Relaxed structures from a DFT study of interstitial O near the interface of Al2O3 on cation-terminated In0.5Ga0.5As(001)

They can include metastable forms and reference structures, such as a clean host or a free molecule. Learned potentials proposed many of the starting structures, and made any amorphous part.

A periodic cell (Al116As96Ga56H4In56O197), relaxed in HSE06:
525
Lattice="11.849 11.7451 0 -11.849 11.7451 0 0.4268 0.5867 31.418" pbc="T T T"
In -5.339 5.645 0.029
In 0.482 11.841 0.034
Ga -2.76 3.134 0.07
O -3.964 10.579 0.117
O 7.938 10.636 0.117
In -11.295 11.873 0.084
Ga -2.747 14.861 0.097
Ga 2.684 3.314 0.241
Ga 2.66 15.045 0.23
In -0.427 6.609 0.267
In -0.468 18.413 0.297
In -5.688 11.79 0.46
In 6.176 11.802 0.458
O -4.33 18.561 0.531
Ga 2.928 9.155 0.804
Ga -2.867 9.266 0.838
Ga -8.905 9.166 0.867
Ga 9.132 9.438 0.876
As 4.396 16.49 1.523
As 4.397 4.705 1.575
As -1.576 4.708 1.653
As -4.176 13.532 1.677
As 7.666 13.562 1.667
As -1.594 16.479 1.663
As -4.296 7.456 1.759
As 1.56 7.473 1.815
As -10.103 13.43 1.842
As 1.68 13.402 1.816
As 1.558 19.218 1.834
As -1.283 10.767 1.874
As 10.673 10.898 1.946
As -7.387 10.628 2.025
As 4.427 10.64 1.972
As -4.025 19.438 2.004
In 0.083 3.229 3.107
In -5.867 14.998 3.111
In 0.061 14.979 3.099
In 5.944 15.024 3.079
Ga 3.118 6.118 3.209
Ga -2.794 12.095 3.244
Ga 3.123 17.833 3.203
Ga -2.931 6.072 3.257
In -5.814 8.959 3.293
In 5.987 9.038 3.31
In 0.107 9.119 3.31
Ga 9.052 12.154 3.26
In 0.136 20.879 3.334
Ga -8.789 12.105 3.42
Ga 3.02 12.1 3.388
Ga -2.839 17.814 3.38
As 1.72 4.639 4.636
As -4.184 10.53 4.644
As 1.711 16.371 4.636
As -1.494 1.879 4.736
As -4.302 4.628 4.702
As -7.483 7.601 4.743
As -1.516 7.58 4.683
As 4.365 7.617 4.748
As 7.676 10.56 4.653
As 4.49 13.546 4.715
As -1.505 13.593 4.715
As -4.288 16.371 4.732
As 1.71 10.545 4.792
As -10.116 10.561 4.816
As -7.34 13.556 4.751
As -1.451 19.354 4.762
In 0.131 6.135 6.12
In 6.072 12.014 6.143
In 0.078 0.33 6.165
Ga -2.893 3.25 6.213
Ga 3.074 3.234 6.181
In -5.842 6.141 6.172
In 6.01 6.155 6.176
Ga -2.856 9.074 6.156
Ga 9 9.1 6.176
In -5.77 11.992 6.15
In 0.072 12.062 6.157
Ga -2.885 14.964 6.217
Ga 3.068 14.963 6.168
In 0.177 17.871 6.163
Ga -8.774 9.091 6.256
Ga 3.051 9.093 6.251
As 1.701 1.765 7.642
As -1.485 4.711 7.635
As -4.24 7.625 7.629
As 7.613 7.636 7.632
As -1.505 10.561 7.621
As 4.457 10.576 7.645
As 10.353 10.579 7.635
As 1.696 13.499 7.635
As -1.48 16.443 7.632
As 4.418 16.429 7.649
As 4.422 4.698 7.655
As 1.675 7.602 7.659
As -7.383 10.572 7.661
As -4.225 13.468 7.668
As 7.62 13.486 7.663
As 1.706 19.353 7.681
In 0.091 3.222 9.11
Ga -2.853 6.173 9.096
Ga 3.057 6.15 9.118
In -5.821 9.082 9.128
In 0.07 9.089 9.098
In 6.02 9.091 9.121
Ga -8.781 12.036 9.106
Ga -2.853 12.006 9.126
Ga 3.065 12.033 9.102
Ga 8.991 12.022 9.125
In -5.826 14.963 9.106
In 0.095 14.958 9.111
In 6.019 14.966 9.112
Ga -2.849 17.913 9.089
Ga 3.074 17.887 9.129
In 0.078 20.836 9.1
As -4.22 4.706 10.562
As 1.672 4.71 10.577
As -1.496 7.613 10.591
As 4.436 7.596 10.583
As -4.22 10.54 10.593
As 7.625 10.545 10.586
As -10.174 10.564 10.555
As 1.67 10.562 10.551
As -7.424 13.507 10.578
As -1.484 13.479 10.59
As 4.422 13.504 10.577
As 10.363 13.487 10.591
As -4.217 16.449 10.557
As 1.675 16.45 10.577
As 4.446 19.336 10.594
As -1.492 19.355 10.584
Ga -2.85 3.246 12.026
Ga 3.042 3.242 12.014
Ga 3.015 9.058 11.984
Ga 8.973 9.053 12.046
In -5.791 12.059 12.028
In 6.055 12.059 12.029
Ga -2.848 14.987 12.023
Ga 3.042 14.984 12.017
Ga 3.019 20.802 11.986
In -5.785 6.155 12.086
In 0.101 6.163 12.089
In 6.06 6.157 12.073
Ga -2.876 9.053 12.057
In 0.102 12.01 12.078
In 11.95 12.012 12.075
In 0.103 17.905 12.086
As -7.439 10.527 13.368
As 4.406 10.527 13.368
As 1.664 1.825 13.494
As 4.43 4.675 13.492
As -1.52 10.509 13.511
As 10.329 10.507 13.504
As -4.214 13.565 13.495
As 1.662 13.57 13.497
As 7.633 13.564 13.494
As -1.477 16.409 13.548
As 4.429 16.418 13.497
As -1.478 4.666 13.551
As -4.187 7.594 13.596
As 1.674 7.657 13.559
As -4.189 19.338 13.585
As 1.675 19.399 13.558
Ga -8.765 12.028 14.771
Ga 3.082 12.028 14.774
Ga 3.065 6.133 14.946
In -5.856 9.152 14.895
In 5.994 9.15 14.888
Ga 8.994 12.049 14.902
Ga -2.854 12.053 14.908
Ga 3.063 17.877 14.95
In -5.867 14.957 15.002
In 5.983 14.955 15.006
In 0.092 3.236 15.093
Ga -2.817 6.077 15.084
In -0.03 9.013 15.064
In 0.091 14.982 15.098
Ga -2.817 17.823 15.079
In -0.031 20.755 15.059
As -10.245 10.715 16.223
As 1.6 10.721 16.229
As -4.394 10.776 16.315
As 7.453 10.775 16.31
As -7.323 13.238 16.338
As 4.525 13.237 16.34
As 4.511 7.582 16.381
As 4.51 19.327 16.386
As 1.77 4.715 16.492
As -1.473 13.363 16.497
As 10.377 13.361 16.488
As -4.202 16.299 16.531
As 7.648 16.298 16.535
As 1.768 16.46 16.497
As -1.448 7.459 16.682
As -1.446 19.202 16.681
Ga 2.904 9.065 17.411
Ga 2.904 20.81 17.418
Ga -3.086 9.121 17.502
Ga 8.762 9.119 17.495
Ga -8.768 14.666 17.637
Ga 3.081 14.664 17.64
In -5.43 6.455 17.802
In 6.419 6.456 17.8
In 0.418 0.514 18.007
In 0.415 12.261 18.024
Ga -2.977 14.582 18.015
Ga 8.876 14.577 18.012
O 1.535 8.011 18.154
O 1.54 19.755 18.166
In 0.498 6.201 18.3
In -5.751 12.149 18.286
In 6.098 12.148 18.286
In 0.503 17.947 18.311
O -4.46 8.168 18.393
O 7.388 8.168 18.39
O 1.629 2.133 18.584
O 1.63 13.881 18.592
O 7.859 13.246 18.929
O -3.996 13.252 18.935
H -2.207 3.721 19.033
O -7.5 15.086 18.951
O 4.346 15.086 18.954
H -2.215 15.474 19.036
O -9.008 10.026 19.096
O 2.841 10.023 19.09
O -3.081 10.167 19.124
O 8.77 10.165 19.116
O 3.385 6.024 19.517
O 3.388 17.77 19.524
Al 1.377 8.994 19.587
O -7.482 12.454 19.603
O 4.361 12.454 19.597
Al 1.381 20.739 19.6
O -6.096 10.263 19.675
O 5.756 10.267 19.67
O 0.734 4.629 19.753
Al 4.594 4.846 19.796
Al -4.608 9.303 19.759
Al 7.243 9.304 19.757
O -0.316 9.352 19.846
O 0.745 16.382 19.77
Al 4.594 16.588 19.8
O -5.766 17.583 19.787
O 6.081 17.584 19.789
O -0.188 11.78 19.942
O 11.666 11.776 19.925
O -0.312 21.096 19.85
Al 1.174 2.966 20.07
Al -1.635 10.646 20.132
Al 10.214 10.643 20.123
Al -7.78 10.796 20.148
Al 4.068 10.797 20.142
Al 1.178 14.716 20.078
O -0.044 6.962 20.458
O -0.035 18.712 20.467
Al -7.447 14.003 20.578
Al 4.404 13.998 20.58
O -0.353 2.503 20.827
Al -3.81 13.231 20.755
Al 8.043 13.226 20.75
O -0.357 14.257 20.815
O 2.289 8.32 20.941
O -5.547 13.965 20.909
O 6.303 13.956 20.897
Al 3.118 6.812 21.001
Al 3.124 18.563 21.004
O 2.298 20.073 20.956
O 2.624 2.938 21.083
O -2.252 12.24 21.118
O 9.605 12.237 21.109
O 2.628 14.685 21.095
Al 0.478 5.517 21.236
O -4.629 8.211 21.192
O 7.219 8.215 21.191
Al -0.813 8.343 21.332
Al 0.482 17.269 21.253
Al -0.811 20.093 21.337
Al -5.624 6.714 21.359
Al 6.223 6.718 21.356
O -2.231 9.535 21.405
O -7.074 15.775 21.38
O 4.784 15.772 21.382
O -2.232 21.285 21.4
O 8.601 14.842 21.498
O -3.253 14.851 21.504
Al -0.402 12.602 21.632
Al 11.457 12.584 21.612
O -8.628 10.628 21.8
O 3.221 10.624 21.789
Al -1.522 3.281 21.948
O -4.477 11.94 21.922
O 7.382 11.938 21.922
Al -1.523 15.038 21.938
Al -5.107 15.444 21.918
Al 6.74 15.433 21.905
O 2.138 5.658 21.985
O 4.576 6.925 21.979
O 2.147 17.414 21.998
O 4.581 18.675 21.987
O -0.863 4.909 22.225
O 4.341 12.937 22.169
O -7.515 12.954 22.169
O -0.864 16.661 22.239
O 6.966 17.182 22.347
Al 3.091 4.087 22.428
O -10.572 12.675 22.377
O 1.279 12.672 22.38
Al 3.095 15.833 22.44
O -4.901 17.194 22.361
O -1.923 7.389 22.465
Al -3.325 8.548 22.487
O 0.367 9.045 22.518
Al 2.184 9.253 22.453
O -1.922 19.142 22.462
Al -3.323 20.302 22.488
O 0.369 20.791 22.524
Al 2.185 21.001 22.474
Al -5.835 12.847 22.606
Al 6.02 12.837 22.61
Al -2.843 11.494 22.801
Al 9.021 11.493 22.797
Al -8.948 12.118 22.805
Al 2.902 12.108 22.812
O -0.959 11.437 23.017
O 10.906 11.435 23.003
O -0.809 14.055 23.233
O -0.807 2.333 23.266
O -5.3 14.447 23.365
O 6.562 14.44 23.351
Al -1.538 6.027 23.483
Al -1.553 17.787 23.494
O 1.642 3.741 23.607
O 2.906 8.095 23.609
O 1.629 15.495 23.605
O 2.911 19.847 23.631
O 4.183 4.753 23.695
O -3.276 9.958 23.655
O 8.59 9.967 23.656
O 4.179 16.505 23.698
Al 1.058 2.059 23.784
Al 3.847 6.565 23.809
O -4.221 7.678 23.824
O 7.641 7.702 23.826
Al -0.017 10.22 23.802
Al 1.076 13.806 23.781
Al 3.825 18.306 23.799
Al -0.017 21.963 23.811
O -2.983 12.91 23.946
O 8.887 12.902 23.946
Al -4.523 5.973 24.03
O 1.817 10.335 24.042
Al -4.583 17.759 24.055
O 1.813 22.065 24.068
O -2.862 5.166 24.239
O -2.889 16.941 24.238
O -0.068 6.352 24.433
O -5.652 12.206 24.372
O 6.215 12.211 24.378
O -9.03 13.012 24.354
O 2.831 13.036 24.35
O -0.079 18.107 24.446
Al -4.487 13.516 24.598
Al 7.382 13.518 24.581
Al 1.219 5.108 24.718
O 5.33 6.843 24.709
Al 1.202 16.856 24.723
O 5.287 18.547 24.747
Al -1.505 13.423 24.886
Al 10.338 13.433 24.917
Al -3.65 8.934 25.084
Al 8.206 8.948 25.088
Al 2.425 8.983 25.061
Al 2.419 20.713 25.095
O 0.268 1.45 25.235
O 2.659 5.949 25.242
O -0.798 9.549 25.225
O 0.271 13.2 25.221
Al -6.78 16.325 25.216
Al 5.058 16.441 25.249
O -5.032 16.519 25.234
O 6.824 16.542 25.244
O 2.646 17.689 25.25
O -0.798 21.306 25.239
O -5.473 9.537 25.384
O 6.39 9.566 25.396
O -2.35 7.56 25.539
O -2.349 19.314 25.554
Al -3.289 4.143 25.723
Al -0.421 7.763 25.687
Al -3.283 15.888 25.688
Al -0.43 19.516 25.713
O -1.582 3.364 25.808
Al -5.745 11.218 25.843
O -1.584 15.103 25.76
Al -6.439 8.158 25.891
Al 5.423 8.183 25.887
Al 6.121 11.245 25.866
Al -8.135 13.17 25.876
Al 3.725 13.232 25.876
O -7.189 14.72 25.947
O 7.87 14.263 26.039
O 4.639 14.806 25.97
O -3.986 14.263 26.059
O 1.273 8.309 26.179
O 3.751 8.794 26.168
O 1.264 20.058 26.218
O 3.743 20.497 26.217
O 1.069 4.304 26.3
O -2.068 12.231 26.253
O 9.779 12.256 26.291
O 1.047 16.06 26.304
O -7.25 11.778 26.536
O 4.625 11.849 26.543
O -3.234 9.695 26.678
O 8.624 9.709 26.679
Al -1.533 10.498 26.685
Al 10.31 10.508 26.701
Al 0.763 1.038 26.836
Al 0.766 12.799 26.829
O 4.56 5.315 26.858
O 4.533 17.131 26.915
Al 2.648 5.104 27.006
O -0.687 6.571 27.043
Al -2.449 6.656 27.045
O 6.615 7.454 27.034
O 0.267 11.181 27.047
Al 2.621 16.862 27.02
Al -0.386 3.662 27.094
O -5.278 7.49 27.096
O -9.43 13.211 27.117
O 2.421 13.235 27.112
Al -0.415 15.417 27.081
O -0.699 18.324 27.067
Al -2.464 18.405 27.06
O 0.264 22.918 27.081
O -4.878 12.046 27.19
O 6.988 12.057 27.231
O -3.09 16.778 27.24
O -3.128 5.063 27.254
Al -3.352 12.991 27.337
Al 8.49 13.056 27.385
Al 2.615 8.102 27.544
Al 2.613 19.841 27.6
Al -6.968 15.372 27.707
Al 4.856 15.436 27.737
O -0.258 2.066 27.881
O -0.266 13.822 27.856
Al 5.628 6.298 28.04
O 1.94 6.455 27.962
Al -4.203 8.841 28.021
Al 7.658 8.848 28.018
O 1.922 18.206 27.996
Al 5.594 18.1 28.139
O 3.136 3.796 28.184
O -1.004 9.457 28.202
O 3.106 15.564 28.203
O -1.012 21.193 28.218
O 4.183 7.553 28.294
Al 0.286 6.211 28.437
O 6.078 9.649 28.431
O -5.773 9.736 28.444
Al -6.41 12.078 28.351
Al 5.447 12.152 28.357
O -5.541 16.305 28.41
O 4.174 19.325 28.422
O -2.966 7.471 28.451
O -6.918 13.812 28.46
O 4.929 13.87 28.481
O -2.953 14.374 28.487
O 8.7 14.445 28.529
O 6.249 16.397 28.49
Al 0.259 17.96 28.471
O -2.985 19.22 28.466
O 1.979 9.536 28.645
Al 0.381 10.43 28.605
Al 0.383 22.139 28.626
O -0.06 4.497 28.681
Al -8.742 13.684 28.742
Al 3.099 13.706 28.746
Al -3.8 15.898 28.664
Al 7.986 16.001 28.723
O -0.088 16.242 28.681
O 1.977 21.262 28.699
O -2.599 12.029 28.802
O 9.29 12.104 28.846
O -8.118 11.886 29.14
O 3.75 11.907 29.13
Al -1.302 13.179 29.193
Al 10.675 13.101 29.259
Al -1.84 8.476 29.444
Al 5.195 8.497 29.382
Al -6.635 8.583 29.428
O -3.399 9.496 29.507
O 8.466 9.545 29.479
Al -1.872 20.236 29.48
O 6.1 6.991 29.678
O -0.389 7.184 29.673
Al 3.059 10.465 29.713
O -0.092 11.784 29.701
O -0.443 18.92 29.709
O -0.024 23.495 29.749
O -5.654 7.135 29.757
Al -8.806 10.465 29.768
Al -3.764 11.151 29.774
Al 8.115 11.189 29.779
O -5.308 12.038 29.834
O 6.542 12.024 29.838
O 1.755 2.135 29.916
O 1.74 13.87 29.908
Al 0.665 3.538 30.018
Al 0.649 15.271 30.006
O -3.537 4.771 30.446
O -3.564 16.347 30.396
O 4.177 9.331 30.533
O -0.936 2.679 30.552
O -7.645 9.385 30.592
O -0.956 14.423 30.556
H -7.677 15.047 30.676
H 4.151 15.003 30.69
O 1.512 4.641 31.074
O 1.492 16.372 31.066
O -1.392 8.795 31.17
O 2.166 10.775 31.198
O -1.339 20.653 31.174
O -9.67 10.78 31.262
In -5.077 17.658 31.277
